Simulation summary

[HSE06-D3//r2SCAN+rVV10] RuCpEt(CO)2 adsorbed on α-cristobalite SiO2(101) with 4.9 single silanols per nm², intact molecule, surface coverage 0.61 nm^-2 (remark: the same calculation in r2SCAN+rVV10 missed its lab check): adsorption energy (negative if bound) = -0.84 eV